compound & symmetry & system & method & result \\
\hline
Sb$_4$SiSe$_2$S$_6$ & R3m & - & DFT (PBEsol) & E$_f$ -0.32 eV/atom \\
GeAsSe & C2/m & 2D slab, layer number N = 1 & rVV10 & cleavage energy E$_{cl}$ 0.44 J m-2 \\